First-principles data

Task: estimate the HSE06+D3(BJ) result for triclinic I5 Ta1 in P-1 (P = 6 GPa).
Answer: calculated smallest direct gap 1.122 eV

Task: estimate the r2SCAN+D3(BJ) result for orthorhombic Cl1 N3 in Cmc21 (P = 2 GPa).
Answer: mean electron mass 1.27 electron masses